Computed values

crystal; space group; case; theory; remark; top optical phonon [cm⁻¹]
PtNiCu2; Pmm2; -; MACE-MPA-0 (machine-learned potential); without LO-TO splitting; 225
In3Sn; Cmmm; +1.5% biaxial strain in the (010) plane, other dimensions held; PET-OMAD-S (machine-learned potential); "doubtful: it relaxed to a cell whose proportions differ from the given one's by over 8%; without LO-TO splitting"; 105
gadolinium oxyselenide; P-3m1; +0.75% [0001] uniaxial strain; SevenNet-l3i5+D3(BJ) (machine-learned potential); without LO-TO splitting; 410
Mg5Cu2O7; C2/m; -; SevenNet-0 (machine-learned potential); without LO-TO splitting; 484
Ba4Zr3SnO12; P4/mmm; +1% equibiaxial strain in (001); GGA-PBEsol; without LO-TO splitting; 733
K2TaNbO6; Fm-3m; -; MACE-MPA-0 (machine-learned potential); without LO-TO splitting; 863
ZnGe2SiO5; P3m1; -; r2SCAN+rVV10; without LO-TO splitting; 771
In2AlP2As; P3m1; -; r2SCAN meta-GGA; without LO-TO splitting; 380